Task: estimate the DFT-r2SCAN result for Nb3CrSe6 in P1, No. 1.
Answer: number of electrons in occupied 3d states per Cr atom 4.8, centroid of the occupied Cr 3d PDOS (E_VBM = 0) -2.60 eV, number of electrons in occupied 4d states per Nb atom 4.1, centroid of the occupied Nb 4d PDOS (E_VBM = 0) -2.64 eV, number of electrons in occupied 4p states per Se atom 4.4 and centroid of the occupied Se 4p PDOS (E_VBM = 0) -3.52 eV

Task: estimate the DFT-r2SCAN result for Sr4Bi3F17 in P1.
Answer: heat of formation -3.44 eV per atom